formula  space group  case  method  result
scheelite-type calcium molybdenum oxide  I41/a, #88  -  HSE06  hole mass (harmonic mean over directions) 2.126 m_e
rhombohedral Ti2InS  R-3m, #166  Zr replacing Ti (Zr_Ti), substitution level 1/14  r2SCAN+SOC  density of states within about 0.4 eV of the Fermi level 0.786 states/eV per atom